Relaxed structures from a DFT study of Ti on B's site in BAs (F-43m)

They can include metastable forms and reference structures, such as a clean host or a free molecule. Learned potentials proposed many of the starting structures, and made any amorphous part.

A periodic cell (As128B127Ti, net moment 1 μB), relaxed in HSE06:
256
Lattice="-9.5425 9.5425 9.5425 9.5425 -9.5425 9.5425 9.5425 9.5425 -9.5425" pbc="T T T"
As 8.353 8.353 -8.35
B 9.542 7.156 -7.158
B 7.158 9.543 -7.157
B 4.773 4.773 -4.769
B 7.157 7.155 -4.774
B 11.93 7.15 -4.779
As 3.581 3.582 -3.573
As 10.735 5.915 -3.622
As 5.966 5.964 -3.576
As 8.353 8.346 -3.584
As 5.929 10.736 -3.613
B 2.383 4.773 -2.383
B 7.154 4.761 -2.388
B 11.933 4.756 -2.392
B 9.544 7.086 -2.446
B 4.768 7.155 -2.385
B 2.385 9.543 -2.384
B 7.109 9.541 -2.433
B 4.763 11.934 -2.388
B 2.382 14.316 -2.383
As 10.905 8.158 -1.363
As 3.575 1.191 -1.192
As 8.351 1.191 -1.191
As 13.121 1.191 -1.192
As 1.191 3.577 -1.192
As 5.959 3.571 -1.192
As 10.737 3.571 -1.195
As 8.347 5.945 -1.195
As 13.163 5.915 -1.193
As 3.574 5.96 -1.191
As 5.958 8.347 -1.189
As 1.192 8.353 -1.189
As 3.576 10.737 -1.194
As 1.191 13.12 -1.191
B -0.001 0 0
B 4.769 0 0
B 9.542 0 0
B 14.315 0 0
B 2.375 2.376 0
B 7.155 2.381 0
B 11.929 2.381 0
B 4.742 4.741 0
B 14.341 4.74 0
B -0.001 4.771 0
B 9.542 4.759 0
B 7.097 7.087 0.002
B 11.987 7.087 -0.002
B 2.384 7.156 0
B -0.001 9.542 0
B 4.767 9.542 0
B 2.384 11.928 0
B -0.001 14.314 0
As 3.575 -1.191 1.192
As 8.351 -1.191 1.19
As 13.121 -1.191 1.192
As 1.188 1.189 1.193
As 5.963 1.191 1.192
As 10.732 1.191 1.19
As 15.509 1.191 1.192
As -1.192 3.577 1.192
As 3.562 3.562 1.193
As 8.347 3.571 1.195
As 13.125 3.571 1.192
As 5.921 5.915 1.193
As 10.736 5.945 1.195
As 1.191 5.965 1.191
As 3.576 8.348 1.194
As 1.192 10.731 1.188
As 5.958 10.738 1.189
As -1.193 13.12 1.191
As 3.574 13.125 1.19
As 1.191 15.507 1.192
As 8.179 8.158 1.364
B 4.771 -2.382 2.384
B 9.542 -2.382 2.387
B 14.317 -2.381 2.385
B 2.384 0 2.385
B 7.162 0 2.38
B 11.921 0 2.38
B -0.001 2.386 2.385
B 4.767 2.381 2.385
B 9.542 2.381 2.387
B 14.313 2.382 2.384
B -2.384 4.773 2.383
B 2.382 4.769 2.383
B 7.151 4.756 2.391
B 11.93 4.761 2.388
B 9.54 7.086 2.446
B -0.001 7.166 2.376
B 4.763 7.151 2.388
B 2.385 9.542 2.384
B 7.109 9.544 2.433
B -0.001 11.919 2.376
B 4.768 11.929 2.385
B -2.383 14.316 2.383
B 2.383 14.311 2.383
As 8.35 -3.571 3.583
As 13.125 -3.569 3.583
As 1.193 -1.195 3.577
As 5.975 -1.192 3.567
As 10.734 -1.191 3.579
As 15.506 -1.191 3.576
As -1.194 1.195 3.577
As 3.578 1.191 3.576
As 8.349 1.191 3.579
As 13.109 1.191 3.567
As 1.19 3.582 3.575
As 5.959 3.569 3.583
As 10.734 3.571 3.583
As 8.349 5.915 3.622
As -1.193 5.981 3.562
As 3.572 5.961 3.581
As 13.118 5.964 3.576
As 5.93 8.349 3.612
As 10.731 8.346 3.584
As -3.577 8.352 3.579
As 1.192 8.352 3.576
As -1.193 10.733 3.576
As 3.576 10.733 3.579
As -3.574 13.124 3.581
As 1.192 13.104 3.562
As -1.191 15.502 3.575
B 14.292 0 4.75
B -0.001 4.802 4.743
B -0.001 14.283 4.743
B 9.542 -4.74 4.8
B 7.158 -2.382 4.771
B 11.927 -2.381 4.775
B -0.001 0 4.768
B 4.792 0 4.75
B 9.542 0 4.773
B -2.389 2.392 4.763
B 2.384 2.387 4.769
B 7.157 2.381 4.775
B 11.926 2.382 4.771
B 9.542 4.74 4.8
B 4.769 4.769 4.773
B -2.386 7.162 4.767
B 2.383 7.161 4.771
B 7.154 7.151 4.779
B 11.927 7.155 4.774
B -4.751 9.543 4.792
B -0.001 9.542 4.769
B 4.75 9.542 4.792
B -2.384 11.924 4.771
B 2.384 11.923 4.767
As 3.612 -1.193 5.93
As -1.194 3.627 5.92
As 8.351 -5.96 5.968
As 5.969 -3.582 5.961
As 10.735 -3.562 5.981
As 8.349 -1.191 5.967
As 13.119 -1.191 5.964
As 1.188 1.196 5.958
As 5.965 1.191 5.964
As 10.734 1.191 5.967
As 3.576 3.578 5.966
As 8.349 3.561 5.981
As 13.115 3.582 5.961
As -3.584 5.973 5.959
As 1.191 5.972 5.959
As 5.96 5.961 5.97
As 10.732 5.96 5.968
As 8.348 8.347 5.966
As -5.964 8.352 5.966
As -1.193 8.352 5.963
As 3.567 8.351 5.975
As -3.568 10.734 5.975
As 1.192 10.733 5.963
As 5.963 10.733 5.966
As -1.192 13.113 5.959
As 3.583 13.111 5.959
B 2.432 0.001 7.109
B -0.003 2.456 7.096
B 9.542 -7.157 7.157
B 7.159 -4.773 7.159
B 4.778 -2.392 7.154
B 9.542 -2.376 7.167
B 7.156 0 7.158
B 4.773 2.387 7.158
B 9.542 2.376 7.167
B -2.392 4.786 7.151
B 2.387 4.781 7.155
B 7.158 4.769 7.16
B -4.776 7.162 7.158
B -0.001 7.161 7.155
B 4.77 7.161 7.159
B 9.542 7.156 7.157
B -7.159 9.543 7.157
B -2.38 9.542 7.163
B 2.379 9.542 7.163
B 7.158 9.542 7.157
B -4.772 11.924 7.159
B -0.001 11.924 7.155
B 4.775 11.923 7.158
As -1.364 1.384 8.179
As 5.98 -5.981 8.35
As 5.965 -1.195 8.349
As -3.622 3.627 8.349
As 1.194 3.597 8.348
As -5.981 5.981 8.35
As -1.196 5.971 8.347
As 8.35 -3.577 8.351
As 3.583 1.196 8.354
As 8.349 1.189 8.354
As 5.967 3.582 8.352
As 3.582 5.972 8.351
As 8.35 5.965 8.35
As -3.58 8.352 8.35
As 1.19 8.351 8.352
As 5.966 8.351 8.35
B 7.166 -7.166 9.542
B 7.157 -2.386 9.542
Ti -0.001 0 9.543
B 4.774 0 9.542
B 7.157 2.386 9.542
B -2.446 2.456 9.54
B 2.445 2.455 9.544
B -4.8 4.802 9.542
B -0.001 4.783 9.542
B 4.799 4.802 9.542
B -7.167 7.166 9.542
B -2.387 7.161 9.542
B 2.386 7.161 9.543
B 7.166 7.166 9.542
As 5.967 -3.582 10.733
As 3.583 -1.196 10.731
As 8.349 -1.189 10.731
As 5.965 1.195 10.736
As -1.195 3.597 10.737
As 3.621 3.627 10.736
As -3.584 5.972 10.734
As 1.194 5.971 10.737
As 5.98 5.981 10.735
As 1.362 1.384 10.906
B 4.773 -2.387 11.927
B 7.156 0 11.927
B 4.778 2.392 11.931
B -2.388 4.781 11.93
B 2.391 4.786 11.934
B 2.432 -0.001 11.976
B 0.001 2.456 11.989
As 5.96 -5.961 13.115
As -1.189 1.196 13.127
As -3.577 3.578 13.119
As -5.962 5.961 13.115
As 3.612 1.193 13.155
As 1.193 3.627 13.165
B 4.769 -4.769 14.312
B -0.001 0 14.317
B -2.385 2.387 14.316
B 2.387 2.392 14.321
B -4.77 4.769 14.312
As 1.193 1.195 15.508
As 1.188 -1.189 17.892
As -1.189 1.189 17.892

A periodic cell (As128B127Ti, charge -1, net moment 2 μB), relaxed in r2SCAN:
256
Lattice="-9.5691 9.5691 9.5691 9.5691 -9.5691 9.5691 9.5691 9.5691 -9.5691" pbc="T T T"
B 9.526 7.123 -7.123
As 8.359 5.954 -5.954
B 9.57 4.769 -4.769
B 7.166 7.181 -4.777
As 8.373 3.58 -3.58
As 13.159 3.585 -3.585
As 5.976 5.98 -3.584
As 10.765 5.969 -3.574
As 3.58 8.373 -3.582
As 8.359 8.375 -3.575
As 5.978 10.765 -3.589
B 4.782 2.391 -2.391
B 9.572 2.388 -2.388
B 14.357 2.393 -2.393
B 7.176 4.784 -2.39
B 11.963 4.779 -2.384
B 4.78 7.178 -2.388
B 9.568 7.178 -2.389
B 2.387 9.567 -2.388
B 7.168 9.571 -2.382
B 4.785 11.96 -2.392
As 3.579 1.198 -1.199
As 8.377 1.196 -1.196
As 13.16 1.196 -1.196
As 5.98 3.591 -1.195
As 10.767 3.585 -1.191
As 3.587 5.981 -1.195
As 8.373 5.981 -1.194
As 1.195 8.371 -1.194
As 5.976 8.373 -1.191
As 3.588 10.763 -1.196
B 4.818 0.025 -0.026
B 9.571 0.001 -0.001
B 14.356 0 -0.001
B 2.409 2.427 0.003
B 7.186 2.401 -0.002
B 11.963 2.39 0.001
B -0.001 4.782 0
B 4.796 4.798 0.003
B 9.572 4.787 0.001
B 2.391 7.176 0.002
B 7.18 7.182 0.002
B -0.001 9.567 -0.001
B 4.782 9.568 0.003
B 2.391 11.958 -0.001
Ti 1.116 -1.116 1.115
As 3.71 -1.188 1.189
As 8.376 -1.194 1.194
As 13.159 -1.195 1.195
As 17.84 -1.182 1.182
As 5.994 1.21 1.194
As 10.767 1.194 1.195
As 15.55 1.207 1.188
As 1.181 1.298 1.181
As 3.601 3.607 1.192
As 8.378 3.592 1.196
As 13.157 3.591 1.194
As 1.195 5.979 1.195
As 5.987 5.988 1.196
As 10.765 5.983 1.197
As -1.194 8.371 1.195
As 3.586 8.372 1.196
As 8.375 8.374 1.198
As 1.194 10.762 1.194
As 5.984 10.76 1.198
As 3.6 13.143 1.196
As 1.188 15.428 1.188
B 4.815 -2.409 2.409
B 9.569 -2.389 2.389
B 14.349 -2.394 2.394
B 2.447 0.043 2.446
B 7.18 0.001 2.391
B 11.962 -0.002 2.392
B 16.711 -0.004 2.409
B 0.004 2.427 2.409
B 4.792 2.403 2.388
B 9.571 2.388 2.387
B 14.351 2.393 2.387
B 2.394 4.789 2.395
B 7.181 4.789 2.392
B 11.961 4.783 2.389
B 0.001 7.176 2.392
B 4.785 7.18 2.392
B 9.57 7.177 2.393
B -2.389 9.567 2.387
B 2.388 9.569 2.388
B 7.179 9.568 2.394
B -0.002 11.958 2.391
B 4.79 11.953 2.394
B 2.409 14.322 2.41
As 3.591 -3.591 3.592
As 8.378 -3.585 3.585
As 13.154 -3.589 3.589
As 5.995 -1.196 3.601
As 10.766 -1.197 3.586
As 15.531 -1.192 3.601
As -1.199 1.199 3.579
As 3.615 1.21 3.616
As 8.375 1.196 3.588
As 13.158 1.196 3.587
As 1.192 3.607 3.602
As 5.985 3.593 3.589
As 10.765 3.582 3.581
As -1.196 5.981 3.587
As 3.589 5.984 3.589
As 8.373 5.982 3.588
As -3.582 8.373 3.581
As 1.196 8.372 3.586
As 5.977 8.375 3.588
As -1.196 10.763 3.588
As 3.584 10.761 3.585
As 1.196 13.143 3.601
As 1.188 -1.188 3.71
B 4.786 -4.786 4.786
B 9.564 -4.778 4.777
B 14.35 -4.786 4.786
B 2.409 -2.409 4.816
B 7.185 -2.394 4.79
B 11.958 -2.392 4.786
B -0.025 0.025 4.817
B 4.8 -0.001 4.8
B 9.57 -0.003 4.782
B 14.34 -0.003 4.796
B -2.391 2.391 4.782
B 2.388 2.403 4.793
B 7.179 2.392 4.785
B 11.96 2.388 4.78
B 0.003 4.798 4.796
B 4.786 4.788 4.786
B 9.572 4.773 4.771
B -2.388 7.178 4.78
B 2.392 7.18 4.786
B 7.176 7.182 4.782
B 0.003 9.568 4.782
B 4.777 9.575 4.777
B -2.393 11.96 4.785
B 2.394 11.953 4.79
As 8.379 -5.977 5.977
As 13.153 -5.981 5.981
As 5.984 -3.59 5.984
As 10.763 -3.588 5.978
As 3.6 -1.196 5.995
As 8.378 -1.198 5.984
As 1.194 1.21 5.995
As 5.989 1.196 5.99
As 10.765 1.191 5.977
As -1.196 3.591 5.981
As 3.589 3.594 5.985
As 8.374 3.589 5.978
As 13.158 3.584 5.976
As -3.584 5.98 5.975
As 1.196 5.988 5.987
As 5.981 5.985 5.981
As 10.761 5.968 5.962
As -1.191 8.373 5.977
As 3.588 8.375 5.978
As 8.361 8.381 5.981
As -3.589 10.765 5.978
As 1.198 10.76 5.984
As 5.977 10.759 5.977
B 9.572 7.16 7.142
B 9.536 -7.178 7.178
B 7.176 -4.788 7.176
B 11.956 -4.782 7.176
B 4.79 -2.394 7.185
B 9.57 -2.394 7.179
B 2.391 0.001 7.181
B 7.181 -0.003 7.181
B -0.002 2.401 7.187
B 4.785 2.392 7.179
B 9.567 2.383 7.168
B -2.39 4.784 7.177
B 2.391 4.789 7.181
B 7.178 4.787 7.178
B 11.957 4.777 7.166
B -4.777 7.181 7.166
B 0.002 7.182 7.181
B 4.782 7.182 7.176
B -2.383 9.571 7.168
B 2.394 9.568 7.179
B 7.178 9.603 7.177
As 8.406 -8.406 8.405
As 5.977 -5.977 8.379
As 10.757 -5.981 8.362
As 3.585 -3.585 8.378
As 8.373 -3.591 8.373
As 1.194 -1.194 8.376
As 5.984 -1.198 8.378
As -1.196 1.196 8.377
As 3.588 1.196 8.375
As 8.373 1.192 8.373
As -3.58 3.58 8.373
As 1.196 3.592 8.378
As 5.978 3.589 8.374
As 10.763 3.575 8.359
As -5.954 5.955 8.359
As -1.194 5.981 8.373
As 3.588 5.982 8.374
As 8.37 5.99 8.37
As -3.574 8.375 8.359
As 1.198 8.374 8.375
As 5.981 8.382 8.362
B 7.178 -7.178 9.536
B 9.543 4.752 9.544
B -7.124 7.123 9.526
B 4.777 -4.778 9.564
B 2.388 -2.389 9.569
B 7.179 -2.394 9.57
B -0.001 0.001 9.571
B 4.782 -0.003 9.57
B -2.388 2.388 9.572
B 2.387 2.389 9.572
B 7.168 2.383 9.567
B -4.77 4.77 9.57
B 0.001 4.787 9.572
B 4.771 4.773 9.572
B -2.389 7.178 9.568
B 2.393 7.177 9.571
B 7.142 7.16 9.572
As 8.362 -5.981 10.757
As 5.978 -3.588 10.763
As 3.586 -1.197 10.766
As 1.195 1.194 10.767
As 5.976 1.191 10.765
As -1.191 3.585 10.767
As 3.581 3.582 10.765
As 8.359 3.575 10.763
As -3.574 5.969 10.765
As 1.197 5.983 10.766
As 5.962 5.968 10.761
B 7.176 -4.782 11.956
B 4.785 -2.392 11.958
B 2.392 -0.002 11.962
B 0.001 2.39 11.963
B 4.78 2.388 11.961
B -2.384 4.779 11.963
B 2.389 4.783 11.961
B 7.166 4.777 11.957
As 5.981 -5.981 13.153
As 3.589 -3.589 13.154
As 1.195 -1.195 13.159
As -1.196 1.196 13.16
As 3.587 1.195 13.157
As -3.585 3.585 13.159
As 1.194 3.591 13.157
As 5.976 3.584 13.158
B 4.786 -4.786 14.35
B 2.394 -2.395 14.349
B 4.796 -0.003 14.34
B -0.001 0 14.356
B -2.393 2.393 14.357
B 2.387 2.393 14.351
As 3.601 -1.192 15.531
As 1.188 1.207 15.55
B 2.409 -0.004 16.711
As 1.18 -1.18 17.84

A periodic cell (As128B127Ti, charge -1, net moment 2 μB), relaxed in HSE06:
256
Lattice="-9.5425 9.5425 9.5425 9.5425 -9.5425 9.5425 9.5425 9.5425 -9.5425" pbc="T T T"
B 9.493 7.102 -7.102
As 8.333 5.934 -5.933
B 9.541 4.754 -4.754
B 7.145 7.16 -4.763
As 8.348 3.569 -3.568
As 13.121 3.576 -3.576
As 5.957 5.964 -3.574
As 10.733 5.954 -3.566
As 8.335 8.352 -3.566
As 5.96 10.735 -3.58
B 4.767 2.385 -2.385
B 9.544 2.381 -2.381
B 14.316 2.387 -2.387
B 7.155 4.771 -2.384
B 11.928 4.767 -2.379
B 4.765 7.158 -2.381
B 9.54 7.159 -2.383
B 7.148 9.545 -2.377
B 4.771 11.927 -2.387
As 3.566 1.196 -1.196
As 8.352 1.192 -1.192
As 13.123 1.194 -1.194
As 5.962 3.581 -1.192
As 10.736 3.576 -1.189
As 3.576 5.965 -1.192
As 8.348 5.965 -1.191
As 1.19 8.348 -1.191
As 5.959 8.351 -1.189
As 3.577 10.734 -1.194
B 4.801 0.027 -0.026
B 9.543 0.001 -0.001
B 14.314 0.001 -0.001
B 2.405 2.425 0.002
B 7.164 2.394 -0.003
B 11.929 2.384 0
B 4.783 4.787 0.003
B 9.544 4.774 0
B 2.384 7.157 0.001
B 7.16 7.163 0.002
B 4.768 9.543 0.003
B 2.383 11.926 -0.002
Ti 1.092 -1.093 1.093
As 3.69 -1.182 1.183
As 8.351 -1.19 1.19
As 13.121 -1.191 1.191
As 17.78 -1.193 1.193
As 5.975 1.207 1.191
As 10.736 1.191 1.191
As 15.506 1.205 1.183
As 1.192 1.304 1.193
As 3.592 3.6 1.189
As 8.353 3.583 1.192
As 13.12 3.582 1.19
As 1.19 5.963 1.191
As 5.97 5.974 1.193
As 10.734 5.967 1.193
As -1.192 8.348 1.191
As 3.575 8.35 1.193
As 8.351 8.352 1.194
As 1.189 10.733 1.19
As 5.966 10.732 1.194
As 3.588 13.109 1.192
As 1.182 15.395 1.183
B 4.798 -2.4 2.401
B 9.541 -2.381 2.382
B 14.307 -2.388 2.388
B 2.44 0.048 2.441
B 7.159 0.002 2.384
B 11.927 -0.001 2.384
B 16.659 -0.002 2.406
B 0.001 2.425 2.406
B 4.778 2.397 2.383
B 9.543 2.382 2.38
B 14.31 2.386 2.38
B 2.387 4.778 2.388
B 7.16 4.777 2.384
B 11.927 4.771 2.381
B 0.001 7.157 2.384
B 4.771 7.161 2.385
B 9.543 7.158 2.386
B 2.381 9.544 2.382
B 7.158 9.542 2.387
B -0.003 11.926 2.384
B 4.775 11.921 2.387
B 2.4 14.287 2.401
As 3.579 -3.58 3.58
As 8.353 -3.574 3.574
As 13.116 -3.579 3.579
As 5.976 -1.191 3.589
As 10.734 -1.193 3.576
As 15.485 -1.188 3.593
As -1.197 1.196 3.567
As 3.608 1.209 3.609
As 8.35 1.194 3.577
As 13.12 1.192 3.576
As 1.188 3.6 3.593
As 5.968 3.585 3.579
As 10.734 3.572 3.569
As -1.193 5.965 3.576
As 3.578 5.969 3.579
As 8.35 5.966 3.578
As 1.192 8.35 3.576
As 5.96 8.353 3.578
As -1.194 10.734 3.577
As 3.573 10.732 3.574
As 1.191 13.109 3.589
As 1.182 -1.182 3.69
B 4.771 -4.772 4.772
B 9.535 -4.763 4.763
B 14.308 -4.772 4.773
B 2.4 -2.4 4.798
B 7.163 -2.387 4.776
B 11.923 -2.385 4.772
B -0.027 0.027 4.801
B 4.787 0.001 4.788
B 9.542 -0.002 4.769
B 14.298 -0.003 4.784
B -2.386 2.385 4.768
B 2.382 2.397 4.779
B 7.158 2.387 4.771
B 11.926 2.382 4.766
B 0.002 4.787 4.784
B 4.772 4.776 4.773
B 9.545 4.759 4.756
B -2.382 7.158 4.766
B 2.384 7.161 4.772
B 7.156 7.163 4.768
B 0.002 9.543 4.769
B 4.763 9.549 4.763
B -2.387 11.927 4.771
B 2.386 11.921 4.776
As 10.73 5.949 5.943
As 8.354 -5.959 5.96
As 13.115 -5.964 5.964
As 5.966 -3.579 5.967
As 10.732 -3.578 5.961
As 3.588 -1.191 5.977
As 8.353 -1.194 5.967
As 13.111 -1.192 5.971
As 1.19 1.207 5.976
As 5.973 1.194 5.974
As 10.733 1.189 5.96
As -1.193 3.581 5.963
As 3.578 3.585 5.969
As 8.349 3.58 5.961
As 13.121 3.574 5.958
As -3.575 5.964 5.958
As 1.192 5.974 5.971
As 5.964 5.97 5.964
As -1.189 8.351 5.96
As 3.577 8.353 5.961
As 8.337 8.36 5.965
As -3.58 10.735 5.961
As 1.193 10.732 5.967
As 5.959 10.731 5.96
B 9.539 2.378 7.148
B 11.925 4.764 7.145
B 9.543 7.137 7.117
B -4.764 7.16 7.145
B -2.378 9.545 7.148
B 9.508 -7.157 7.157
B 7.154 -4.774 7.155
B 11.922 -4.768 7.156
B 4.775 -2.387 7.164
B 9.542 -2.387 7.159
B 2.383 0.002 7.159
B 7.161 -0.002 7.162
B 11.921 -0.001 7.161
B -0.003 2.394 7.165
B 4.771 2.387 7.159
B -2.385 4.771 7.156
B 2.384 4.777 7.161
B 7.157 4.774 7.158
B 0.001 7.163 7.161
B 4.768 7.163 7.156
B 2.386 9.542 7.159
B 7.156 9.577 7.157
As 10.725 -5.964 8.338
As 8.348 -3.581 8.349
As -3.569 3.569 8.348
As 10.732 3.567 8.336
As -5.934 5.934 8.334
As -1.192 5.965 8.349
As 8.346 5.976 8.346
As -3.567 8.352 8.336
As 5.964 8.36 8.338
As 8.385 -8.385 8.385
As 5.959 -5.959 8.355
As 3.573 -3.574 8.353
As 1.189 -1.19 8.352
As 5.966 -1.194 8.354
As -1.193 1.192 8.352
As 3.577 1.194 8.351
As 8.349 1.19 8.35
As 1.191 3.583 8.354
As 5.961 3.58 8.35
As 3.577 5.966 8.35
As 1.194 8.352 8.352
B 7.156 -7.157 9.508
B 4.763 -4.763 9.536
B 9.541 -4.772 9.542
B 2.381 -2.381 9.542
B 7.158 -2.387 9.543
B -0.002 0.001 9.544
B 4.768 -0.002 9.542
B 9.541 -0.001 9.542
B -2.382 2.381 9.545
B 2.379 2.382 9.544
B 7.148 2.378 9.54
B 9.515 4.741 9.516
B -4.755 4.754 9.542
B -0.001 4.774 9.545
B 4.755 4.759 9.546
B -7.102 7.102 9.494
B 7.116 7.137 9.544
B -2.384 7.159 9.541
B 2.385 7.158 9.544
As 8.337 -5.964 10.725
As 5.96 -3.578 10.732
As 3.575 -1.193 10.735
As 1.19 1.191 10.737
As 5.959 1.189 10.734
As -1.19 3.576 10.737
As 3.568 3.572 10.735
As 8.335 3.567 10.733
As 5.942 5.949 10.731
As -3.567 5.954 10.734
As 1.192 5.967 10.735
B 7.156 -4.768 11.922
B 4.771 -2.385 11.924
B 2.384 -0.001 11.928
B 7.16 -0.001 11.922
B 0 2.384 11.93
B 4.765 2.382 11.927
B -2.38 4.767 11.929
B 2.38 4.771 11.928
B 7.145 4.764 11.925
As 5.964 -5.964 13.115
As 3.578 -3.579 13.116
As 1.191 -1.191 13.122
As 5.97 -1.192 13.112
As -1.195 1.194 13.124
As 3.576 1.192 13.121
As -3.577 3.576 13.122
As 1.189 3.582 13.12
As 5.957 3.574 13.122
B 4.772 -4.772 14.309
B 2.387 -2.388 14.308
B -0.002 0.001 14.315
B 4.783 -0.003 14.299
B -2.388 2.387 14.316
B 2.379 2.386 14.311
As 3.592 -1.188 15.486
As 1.182 1.205 15.507
B 2.405 -0.001 16.66
As 1.192 -1.193 17.781
